Simulation summary

one hydrogen atom introduced into the amorphous W$_2$C structure, most stable position in a single cell, tungsten neighbors at 1.86, 1.86 and 1.89 Å by r2SCAN meta-GGA (remark: a learned potential made the glass) => H Bader charge -0.45 e, H partial volume (approx.) 2.4 Å³, maximum host-atom displacement (W atom) 0.09 Å